Calculated properties

Formula  Space group  Theory  Electronic density of states N(EF) with SO coupling [per eV per atom]
Ag₃ZrI₂Cl₆  #12  r2SCAN+rVV10  0.62
LaCuAu₄In₂  #166  r2SCAN  0.36